Simulation summary

| Compound | System | Method | Remark | log₁₀[k∞(100 °C)/(cm³ molec⁻¹ s⁻¹)] | log₁₀[k∞(200 °C)/(cm³ molec⁻¹ s⁻¹)] | log₁₀[k∞(300 °C)/(cm³ molec⁻¹ s⁻¹)] | log₁₀[k∞(400 °C)/(cm³ molec⁻¹ s⁻¹)] |
|---|---|---|---|---|---|---|---|
| the gas-phase ligand exchange Si(OCH3)4 + GeH4 → SiH(OCH3)3 + GeH3OCH3 | - | transition-state theory with Eckart tunneling on r2SCAN-D4//ωB97X-D3(BJ) | not checked against measurements | -36.1 | -31.5 | -28.4 | -26.3 |
| gas-phase ligand-exchange reaction WH2F4 + AlH3 → WH3F3 + AlH2F | - | transition-state theory with Eckart tunneling on r2SCAN-D4//ωB97X-D3(BJ) | not checked against measurements; in ωB97M-V at 300 °C it's limited by collisions, so only an upper bound; part of the path wasn't followed, so the barrier may be higher; overstated, as the saddle lies below the reactants; the pair may be trapped as a complex | -9.4 | -9.3 | -9.3 | -9.5 |
| gas-phase abstraction Mo((CH3)3CN)2(N(CH3)2)2 + OH → Mo(CH3C(CH2)(CH3)N)((CH3)3CN)(N(CH3)2)2 + H2O | - | transition-state theory with Eckart tunneling on ωB97M-V//ωB97X-D3(BJ) | not checked against measurements; overstated, as the saddle lies below the reactants | -12.4 | -12.7 | -12.9 | -12.9 |
| the gas-phase ligand exchange WOF4 + SiH2Cl2 → WH(O)F3 + SiHCl2F | - | transition-state theory with Eckart tunneling on PW6B95-D3(BJ)//ωB97X-D3(BJ) (ωB97X-V for some structures) | not checked against measurements | -24.7 | -22.6 | -21.2 | -20.2 |
| the gas-phase ligand exchange RhF6 + Ga(CH3)3 → Rh(CH3)F5 + Ga(CH3)2F | - | transition-state theory with Eckart tunneling on PW6B95-D3(BJ)//ωB97X-D3(BJ) | not checked against measurements; in ωB97M-V at 300 °C it's limited by collisions, so only an upper bound; one step's saddle wasn't found in DFT; overstated, as the saddle lies below the reactants; the pair may be trapped as a complex | -9.6 | -9.5 | -9.5 | -9.5 |
| gas-phase ligand-exchange reaction SiHCl3 + GeH4 → SiH2Cl2 + GeH3Cl | - | transition-state theory with Eckart tunneling on PBE0-D3(BJ)//ωB97X-D3(BJ) | not checked against measurements | -39.0 | -33.4 | -29.8 | -27.2 |
| gas-phase ligand exchange Ni(acac)2 + Al(CH3)2Cl → Ni(acac)Cl + Al(acac)(CH3)2 | acac: acetylacetonate | transition-state theory with Eckart tunneling on ωB97M-V//ωB97X-D3(BJ) | not checked against measurements; in ωB97M-V at 300 °C it's limited by collisions, so only an upper bound; a ground state's spin is unsure; overstated, as the saddle lies below the reactants | -9.6 | -9.5 | -9.7 | -10.5 |
| the gas-phase insertion SiH2I2 + SiF2 → SiH2ISiF2I | - | transition-state theory with Eckart tunneling on PBE0-D3(BJ)//ωB97X-D3(BJ) | the same calculation in ωB97M-V missed its lab check on rates; may be far slower at low pressure | -19.0 | -18.1 | -17.4 | -16.9 |
| vapor-phase reaction Cp₂WH₂ + BCl3 ⟶ Cp₂W(H)Cl + BHCl2 | - | transition-state theory with Eckart tunneling on PW6B95-D3(BJ)//ωB97X-D3(BJ) | not checked against measurements | -21.3 | -20.0 | -19.2 | -18.6 |
| the gas-phase reaction Ru(cyclo[CHCHCHCHN])(EtCp) + Si(OH)3(Si(OH)3) → Ru(Si(OH)3)(EtCp) + Si(OH)3(cyclo[NCHCHCHCH]) | second reactant: a molecular model of an oxygen vacancy, which is an Si-Si bond; surface modeled: silica | transition-state theory with Eckart tunneling on PBE0-D3(BJ)//ωB97X-D3(BJ) | not checked against measurements; in ωB97M-V at 300 °C it's limited by the products' separation, so only an upper bound; the new group bends back onto the metal, which a surface may not allow; another of the model's groups binds in the highest saddle, which may lie too low | -28.9 | -24.6 | -21.8 | -20.2 |
| gas-phase ligand-exchange reaction GeH4 + BCl3 → GeH3Cl + BHCl2 | - | transition-state theory with Eckart tunneling on r2SCAN-D4//ωB97X-D3(BJ) | not checked against measurements | -27.4 | -24.3 | -22.2 | -20.7 |
| oxidative addition Pt(CH3)2(CO)2(g) + CH3CH2I(g) → Pt(C2H5)(CH3)2I(CO)2(g) | - | transition-state theory with Eckart tunneling on PW6B95-D3(BJ)//ωB97X-D3(BJ) | the same calculation in ωB97M-V missed its lab check on rates; may be far slower at low pressure; backside and radical paths weren't searched | -42.2 | -36.5 | -32.7 | -30.1 |
| gas-phase proton-transfer reaction WF6 + HBr → WBrF5 + HF | - | transition-state theory with Eckart tunneling on PBE0-D3(BJ)//ωB97X-D3(BJ) | the same calculation in ωB97M-V missed its lab check on rates; part of the path wasn't followed, so the barrier may be higher | -27.4 | -24.3 | -22.2 | -20.8 |
| oxidative addition Co(CO)3(g) + CH3OH(g) → CoH(CH3O)(CO)3(g) | - | transition-state theory with Eckart tunneling on PW6B95-D3(BJ)//ωB97X-D3(BJ) | the same calculation in ωB97M-V missed its lab check on rates; may be far slower at low pressure | -28.2 | -25.2 | -23.1 | -21.7 |
| gas-phase ligand-exchange reaction GaF3 + SiH2I2 → GaF2I + SiH2FI | - | transition-state theory with Eckart tunneling on CCSD(T)//ωB97X-D3(BJ) | not checked against measurements; overstated, as the saddle lies below the reactants; its basis overbinds saddles with such heavy atoms, so the barrier is probably too low | -9.8 | -10.5 | -11.2 | -11.6 |
| gas-phase proton-transfer reaction Ta(CH3)2Cl2F + HF → Ta(CH3)Cl2F2 + CH4 | - | transition-state theory with Eckart tunneling on ωB97M-V//ωB97X-D3(BJ) | this method missed its lab check on rates | -15.6 | -15.2 | -14.8 | -14.6 |